DFT (r2SCAN) run on SrHoNiH5 in P21/m (remark: 4f moments left out) finished: magnetic moment = 0.00 μB per atom
DFT (r2SCAN) run on Zr2(BO4)(AsO4) in I-4m2 finished: ρ = 5.13 g/cm^3, energy above the convex hull of competing phases = 83 meV/atom, cohesive energy E_c = 6.32 eV per atom
r²SCAN, from the optical spectrum run on LiMgZnNb4N7 in R3m finished: plasma frequency of the conduction electrons = 3.16 eV
DFT (r2SCAN) run on NiAlSi in P42/mmc finished: shear modulus G = 79 GPa, Young's modulus = 202 GPa
DFT (r2SCAN) run on Mg3V2O8 in Cmce, (120)-oriented surface finished: γ_surf = 1.13 J/m2
DFT (r2SCAN) run on Li3Ti5O8 in C2 finished: magnetic moment = 0.00 μB per atom
Meep, on r²SCAN+U with the gap of HSE06 run on NiPtO2 in Pmna finished: wire-grid polarisation extinction ratio for 365 nm light = 14.0 dB, 365 nm transmittance as a wire-grid polarizer = 76 %
DFT (r2SCAN) run on GdMnCoCu3 in Amm2, (100)-oriented surface finished: γ_surf = 1.68 J/m2
DFT (r2SCAN) run on WMn2P12 in C2/c finished: ΔE_f = -0.32 eV per atom
a learned potential, harmonic, on a structure that the potential relaxed and DFT didn't run on Zr5Al3 in P-3m1 finished: lowest zone-center optical phonon frequency (MLIP, imaginary shown as negative) = 71 cm^-1, ω_max(Γ) (MLIP, no LO-TO splitting) = 309 cm^-1, phonon ω_min over cell-doubling q (ML potential, < 0 if imaginary) = 52 cm^-1, wavenumber of the largest imaginary mode from a machine-learned force field (written as negative, 0 if absent) = 0 cm^-1, maximum phonon frequency (machine-learning potential) = 311 cm^-1, average phonon frequency from a machine-learning interatomic potential = 189 cm^-1
DFT (r2SCAN) run on CaRh3Ga2 in P6/mmm finished: electron-phonon resistivity at 300 K = 20.4 uOhm cm
r²SCAN+rVV10 run on Sr2AlVO6 in Fm-3m finished: ΔE_f = -3.20 eV per atom
DFT (r2SCAN) run on Ca2Th4P5 in P-3m1 finished: magnetic moment = 0.00 μB per atom
DFT (r2SCAN) run on Zn2InPN4 in Pmn21 finished: shear modulus G = 89 GPa, Young's modulus = 229 GPa
r²SCAN+U run on FeRh15O24 in R3 finished: shear modulus G = 107 GPa, Young's modulus = 282 GPa
r²SCAN+rVV10 run on Pb3BiTe2 in I4/mmm finished: width of the photon-energy range with indefinite permittivity = 0.00 eV, chroma = 6, L* value = 85, red–green coordinate a* = 0.00, CIELAB b* = -6, plasma energy (minimum over polarisation directions) = 3.01 eV
r²SCAN+rVV10 run on Si(SeO3)2 in Pa-3, (201)-oriented surface finished: γ_surf = 0.98 J/m2
an optimally tuned hybrid (PBE-based) run on LaGaN2 in P212121 finished: SR exact-exchange weight from optimal tuning = 14.7 %, spread of the Wannier function used for tuning = 2.41 Å²
DFT (r2SCAN) run on BeZnGe2As4 in I-42m finished: ΔE_f = -0.22 eV per atom
Boltzmann equation in PET-MAD, on a structure that the potential relaxed and DFT didn't run on BiCuO2 in P21/m, temperature: 300 finished: coherence fraction κ_C/κ_L at 300 K (MLIP, BTE) = 4.16 %, four-phonon scattering fraction for heat-carrying phonons at 300 K (BTE, MLIP) = 8.1 %, Λ_50 at 300 K (phonon BTE, MLIP) = 37.5 nm, lattice thermal conductivity κ_a at 300 K (Boltzmann transport, ML potential) = 4.74 W m⁻¹ K⁻¹, lattice contribution to the thermal conductivity along b at 300 K (Boltzmann transport, ML interatomic potential) = 6.04 W m⁻¹ K⁻¹, κ_L,c(300 K) from MLIP + phonon BTE = 3.46 W m⁻¹ K⁻¹
r²SCAN+rVV10 run on As2TeO8 in P21/c finished: ρ = 5.64 g/cm^3, energy above the convex hull of competing phases = 36 meV/atom, cohesive energy E_c = 3.99 eV per atom
r²SCAN+U run on Lu2CrSbO7 in C2/c (remark: the magnetic order is undecided) finished: magnetic moment = 0.27 μB per atom
r²SCAN+U+rVV10 run on WCl2F in Cmcm finished: lowest q = 0 optical vibrational frequency among the two magnetically ordered states = 77 cm^-1, spin-induced phonon frequency shift at the Gamma point = 74 cm^-1
hybrid DFT (HSE06) run on stannite Cu2CdGeSe4 finished: volume per atom = 23.4 Å³/atom